Simulation summary

r²SCAN run on Fe5Al6 (space group Immm), (114) surface finished: work function Φ = 4.34 eV
r²SCAN run on perovskite Sc₃AlN, (110) surface plane finished: work function Φ = 2.69 eV
r²SCAN run on Y₃Au₄Ga₇ (space group C2/m, no. 12), (100) surface plane finished: work function Φ = 3.81 eV
r²SCAN+rVV10 run on ScNi₄In (space group F4̄3m, no. 216), (100) surface plane, treated as non-magnetic finished: work function Φ = 3.67 eV
r²SCAN run on Li₂Ta₃N₅ (space group C2/m, no. 12), (201̄) surface plane finished: work function Φ = 3.23 eV
r²SCAN run on Ti₄Ir₃ (space group I4/mmm, no. 139), (110) surface plane finished: work function Φ = 4.10 eV
r²SCAN run on W₂NiB₂ (space group Immm, no. 71), (010) surface plane, treated as non-magnetic finished: work function Φ = 5.13 eV
r²SCAN run on Mo2C (space group P-31m), (21-31) surface finished: work function Φ = 4.11 eV; vs expt.: Mo2C (phase not stated): work function 4.74 eV
r²SCAN run on Y3Zr2N4 (space group C2/m), (31-2) surface finished: work function Φ = 2.72 eV
r²SCAN run on Fe₃GaGe₂ (space group P6/mmm, no. 191), (0001) surface plane finished: work function Φ = 5.09 eV
r²SCAN run on tantalum hemicarbide (Ta₂C) (space group P3̄1m, no. 162), (112̄2) surface plane finished: work function Φ = 3.86 eV
r²SCAN run on Nb2Mn3Al (space group P63/mmc), (0001) surface finished: work function Φ = 4.17 eV
r²SCAN+rVV10 run on Pa3Au4Zn2 (space group C2/m), (310) surface finished: work function Φ = 3.76 eV
r²SCAN run on SrPd₃Zn₂ (space group P6/mmm, no. 191), (202̄1) surface plane finished: work function Φ = 3.59 eV
r²SCAN run on HfW (space group Pm3̄m, no. 221), (210) surface plane finished: work function Φ = 3.64 eV
r²SCAN run on Hf2CuSi2 (space group C2/m), (112) surface finished: work function Φ = 4.44 eV